1. the reaction AlH(N(CH3)2)2* → Al(N(CH3)2)2* + H* on Al-terminated θ-CuAl2(001): rev-vdW-DF2 d(Al–H) at the transition state for the bond being cleaved 2.56 angstrom, magnitude of the TS imaginary frequency with the slab atoms held fixed 47 cm^-1, Bader charge on the adsorbate in the transition state (net) -1.07 e, ZPE correction to the forward barrier -0.07 eV
2. reaction AlH(Cp)* → Al(Cp)* + H* on Al/Ir-terminated IrAl(110): rev-vdW-DF2 (remark: DFT didn't follow the whole path) d(Al–H) at the transition state for the bond being cleaved 1.64 angstrom, magnitude of the TS imaginary frequency with the slab atoms held fixed 681 cm^-1, Bader charge on the adsorbate in the transition state (net) 0.31 e, ZPE correction to the forward barrier -0.04 eV
3. reaction AlH(Cp)* → Al(Cp)* + H* on Al-terminated γ-TiAl(110): rev-vdW-DF2 d(Al–H) at the transition state for the bond being cleaved 2.90 angstrom, magnitude of the TS imaginary frequency with the slab atoms held fixed 490 cm^-1, Bader charge on the adsorbate in the transition state (net) -1.07 e, ZPE correction to the forward barrier -0.07 eV
4. reaction AlH(hfac)* → Al(hfac)* + H* on Ir(111), hfac: hexafluoroacetylacetonate: rev-vdW-DF2 (remark: the barrier may be far too high, as the path may not begin at the reactant's lowest pose) d(Al–H) at the transition state for the bond being cleaved 2.49 angstrom, magnitude of the TS imaginary frequency with the slab atoms held fixed 314 cm^-1, Bader charge on the adsorbate in the transition state (net) 0.38 e, ZPE correction to the forward barrier -0.04 eV
5. the reaction AlH3* → AlH2* + H* on Rh(111): rev-vdW-DF2 d(Al–H) at the transition state for the bond being cleaved 2.37 angstrom, magnitude of the TS imaginary frequency with the slab atoms held fixed 362 cm^-1, Bader charge on the adsorbate in the transition state (net) 0.98 e, ZPE correction to the forward barrier -0.04 eV
6. reaction AlH3Br* + ScBr2* → AlH2Br* + ScHBr2* on the Al/Sc-terminated Al3Sc(111) surface: rev-vdW-DF2 (remark: further bonds break past the saddle) d(Al–H) at the transition state for the bond being cleaved 2.73 angstrom, H-Sc bond length in the transition state (forming bond) 2.08 angstrom, magnitude of the TS imaginary frequency with the slab atoms held fixed 348 cm^-1, Bader charge on the adsorbate in the transition state (net) -1.36 e, ZPE correction to the forward barrier -0.11 eV
7. AlH(CH3)Cl* → Al(CH3)Cl* + H* on Al/Ni-terminated NiAl(110): rev-vdW-DF2 d(Al–H) at the transition state for the bond being cleaved 2.51 angstrom, magnitude of the TS imaginary frequency with the slab atoms held fixed 294 cm^-1, Bader charge on the adsorbate in the transition state (net) -0.01 e, ZPE correction to the forward barrier -0.05 eV
8. reaction AlH2(iPr-amd)* → AlH(iPr-amd)* + H* on Al/Co-terminated CoAl(110), iPr-amd: N,N'-diisopropylacetamidinate: rev-vdW-DF2 d(Al–H) at the transition state for the bond being cleaved 2.33 angstrom, magnitude of the TS imaginary frequency with the slab atoms held fixed 446 cm^-1, Bader charge on the adsorbate in the transition state (net) 0.45 e
9. elementary step AlH2F* + * → AlHF* + H* on Mo(110): rev-vdW-DF2 d(Al–H) at the transition state for the bond being cleaved 1.90 angstrom, magnitude of the TS imaginary frequency with the slab atoms held fixed 96 cm^-1, Bader charge on the adsorbate in the transition state (net) -0.28 e, ZPE correction to the forward barrier -0.03 eV
10. AlH2(CH2CHCH2)* → AlH(CH2CHCH2)* + H* on Al/Rh-terminated RhAl(110): rev-vdW-DF2 d(Al–H) at the transition state for the bond being cleaved 2.46 angstrom, magnitude of the TS imaginary frequency with the slab atoms held fixed 284 cm^-1, Bader charge on the adsorbate in the transition state (net) 0.68 e, ZPE correction to the forward barrier -0.03 eV